Simulation summary

HSE06 at r2SCAN's lattice predicts that a vacancy of Si next to interstitial H in diamond cubic Si (space group Fd-3m) (charge 0, Cs symmetry, local vibrational mode: the 3rd highest of 3, a bend or wag of H across its bond to Si) has a harmonic vibrational frequency (64-site supercell, single k-point) of 599 1/cm. PBEsol gives the band of the bend of OH bonded to Si (mixed with the Si-O stretch of OH bonded to Si; motion of the slab's own bonds; one mode per cell) at the reacting site after the step O-H* + SiCl4 → O-SiCl3* + HCl on SiO2 (amorphous, surface OH: 4.1 nm⁻²) (supercell cross-section 1.5 nm²) (remark: such values missed their lab check in r2SCAN+rVV10; one small patch, and a learned potential made the glass; the product may have lower forms; less sure, as it couples to atoms that were held) a harmonic vibrational frequency of 934 1/cm.